Simulation summary

| crystal | space group | case | functional | remark | highest optical phonon frequency at Γ [1/cm] |
|---|---|---|---|---|---|
| monoclinic Cu2SiS3 | Cc | -1.5% biaxial strain in the (001) plane | r2SCAN meta-GGA | without LO-TO splitting | 566 |
| AgGaMg2S4 | No. 121 | - | DFT (PBEsol) | without LO-TO splitting | 354 |
| Cd3Hg2MgS6 | No. 156 | - | r2SCAN meta-GGA | without LO-TO splitting | 365 |
| AgTi4 | I4/mmm | on the lattice of AgAl4 | DFT (PBEsol) | without LO-TO splitting | 272 |
| RhIn2 | Fm-3m | on the lattice of AuIn2 | DFT (PBEsol) | without LO-TO splitting | 117 |
| BeMg2Se3 | No. 9 | - | r2SCAN meta-GGA | without LO-TO splitting | 463 |
| K3Ta2BiO9 | P-3m1 | - | DFT (PBEsol) | without LO-TO splitting | 870 |
| AsAuPt6 | No. 225 | in the Pt6AuSb lattice | DFT (PBEsol) | without LO-TO splitting | 178 |